Formula  Symmetry  Theory  Result  experiment
monoclinic Rb3KTl2F6  C2/m  DFT-r2SCAN  hole mass 4° off the a-axis 2.6 m₀; effective hole mass parallel to b 3.0 m₀; hole effective mass at 4° from the normal to the ab plane 25 m₀  -
orthorhombic ZnPd3O6  Cmmm  DFT-r2SCAN  hole effective mass along the c axis 0.52 m₀; m*h,a 3.6 m₀; effective hole mass parallel to b 16 m₀  -
Mg2VO3  P-3m1  r²SCAN+U  hole effective mass in the ab plane 4.4 m₀  -
KAgBr4  C2/c  r²SCAN+rVV10  effective hole mass parallel to b 1.5 m₀; hole effective mass at 4° from the normal to the ab plane 2.3 m₀; hole mass 4° off the a-axis 10 m₀  -
monoclinic Ag2Mo2O7  P2_1/c  DFT-r2SCAN  hole mass 9° off the a-axis 1.4 m₀; hole effective mass at 9° from the normal to the ab plane 5.9 m₀; effective hole mass parallel to b 6.3 m₀  -
K6PbF8  R-3  DFT-r2SCAN  hole effective mass in the ab plane 33 m₀; hole effective mass along the c axis 38 m₀  -
rhombohedral FrUBr6  R-3m  r²SCAN+U  hole effective mass in the ab plane 2.8 m₀; hole effective mass along the c axis 2.2 m₀  -
triclinic C12H15N5O5  P-1  r²SCAN+rVV10  hole effective mass at 4° from the normal to the ab plane 5.0 m₀; hole effective mass at 8° from the b axis 11 m₀; mh at 9° to the (100) plane normal 25 m₀  -
Ca9Ga10Nb2Si6O42  P1  DFT-r2SCAN  effective hole mass 10° away from the [111] direction 41 m₀  -
monoclinic BiCuIO6  C2/c  DFT-r2SCAN  hole mass 11° off the a-axis 9.5 m₀; effective hole mass parallel to b 18 m₀; hole effective mass at 11° from the normal to the ab plane 35 m₀  -
monoclinic Cs4RuO4  C2/m  r²SCAN+rVV10  hole mass 6° off the a-axis 11 m₀; effective hole mass parallel to b 20 m₀; hole effective mass at 6° from the normal to the ab plane 42 m₀  -
triclinic C11H11N3O4  P-1  r²SCAN+rVV10  effective hole mass 4° away from the [1−10] direction 30 m₀; effective hole mass 17° away from the [110] direction 34 m₀; hole effective mass at 15° from the normal to the ab plane 44 m₀  -
monoclinic BiSbTe3  P2_1/m  r²SCAN+rVV10  effective hole mass parallel to b 0.49 m₀; hole effective mass at 10° from the normal to the ab plane 0.63 m₀; hole mass 10° off the a-axis 0.69 m₀  BiSbTe3 (R-3m): hole mass 0.14 m_e (single crystal, cyclotron mass, field normal to sample surface, p-type metallic sample, Shubnikov-de Haas oscillations)
monoclinic BaSr3Zr4O12  Pm  DFT-r2SCAN  effective hole mass 6° away from the [10−1] direction 2.8 m₀; effective hole mass parallel to b 3.3 m₀; effective hole mass 6° away from the [101] direction 8.4 m₀  -
tetragonal K2PbCdCl6  P4mm  r²SCAN+rVV10  hole effective mass in the ab plane 0.80 m₀; hole effective mass along the c axis 0.33 m₀  -
Rb2LiCuH4  Fddd  DFT-r2SCAN  m*h,a 2.0 m₀; hole effective mass along the c axis 5.8 m₀; effective hole mass parallel to b 17 m₀  -
K3SbBr6  P21/c  r²SCAN+rVV10  hole effective mass at 2° from the normal to the ab plane 4.0 m₀; effective hole mass parallel to b 6.1 m₀; hole mass 2° off the a-axis 6.2 m₀  -
trigonal RhAsCl2  P3m1  r²SCAN+rVV10  hole effective mass in the ab plane 1.7 m₀; hole effective mass along the c axis 2.3 m₀  -
tetragonal CsK2PdF5  P4/mbm  DFT-r2SCAN  hole effective mass along the c axis 42 m₀  -
triclinic C15H18N2O2S  P-1  r²SCAN+rVV10  effective hole mass 24° away from the [10−1] direction 9.9 m₀; effective hole mass 3° away from the [101] direction 20 m₀; hole effective mass at 13° from the normal to the ac plane 29 m₀  -
monoclinic CsRbK2I4  P2/m  r²SCAN+rVV10  effective hole mass mh parallel to [101] 2.4 m₀; effective hole mass parallel to b 2.4 m₀; effective hole mass mh parallel to [10−1] 2.9 m₀  -
Fe5O7F3  Pmn21  r²SCAN+U  hole effective mass along the c axis 1.9 m₀; effective hole mass parallel to b 1.9 m₀; m*h,a 12 m₀  -
monoclinic TlOsOCl4  C2/m  r²SCAN+rVV10  effective hole mass parallel to b 0.31 m₀; valence-band hole effective mass at an angle of 3° to c 0.62 m₀; mh at 3° to the (100) plane normal 12 m₀  -
monoclinic KCr5Se8  C2/m  DFT-r2SCAN  effective hole mass 15° away from the [10−1] direction 0.57 m₀; effective hole mass parallel to b 2.0 m₀; effective hole mass 25° away from the [101] direction 8.6 m₀  -
trigonal Mn2AtBr3  P-3m1  r²SCAN+U+rVV10  hole effective mass in the ab plane 0.99 m₀  -
FeTiMoO6  P42nm  r²SCAN+U  hole effective mass along the c axis 6.0 m₀  -
monoclinic BaNiPuO6  P2_1/c  r²SCAN+U  effective hole mass parallel to b 5.2 m₀; effective hole mass 31° away from the [10−1] direction 23 m₀; effective hole mass 12° away from the [101] direction 26 m₀  -
Rb3Bi2SbTe6  C2/m  r²SCAN+rVV10  hole mass 2° off the a-axis 0.99 m₀; effective hole mass parallel to b 1.2 m₀; hole effective mass at 2° from the normal to the ab plane 18 m₀  -
double perovskite La2ZnTiO6  -  DFT-r2SCAN  effective hole mass parallel to b 1.1 m₀; hole mass 6° off the a-axis 1.4 m₀; hole effective mass at 6° from the normal to the ab plane 2.2 m₀  -
monoclinic CrPaTaO6  C2/c  r²SCAN+U  hole mass 10° off the a-axis 2.4 m₀; hole effective mass at 10° from the normal to the ab plane 20 m₀; effective hole mass parallel to b 38 m₀  -
monoclinic Ac(CN2)F  P2_1/m  DFT-r2SCAN  valence-band hole effective mass at an angle of 16° to c 0.67 m₀; mh at 16° to the (100) plane normal 1.5 m₀; effective hole mass parallel to b 3.5 m₀  -
monoclinic Ba2Y(BO3)2Cl  P2_1/m  DFT-r2SCAN  effective hole mass parallel to b 2.1 m₀; effective hole mass 21° away from the [10−1] direction 2.9 m₀; effective hole mass 10° away from the [101] direction 14 m₀  -